Computed values

With r2SCAN+rVV10, we obtain for HNEtMe adsorbed on Si(111), with one H on each top Si atom (coverage 0.87 per nm², intact) a shortest nonbonded distance from adsorbate N to surface H of 2.63 Å and a largest change in C-H bond length on adsorption of 0.012 Å.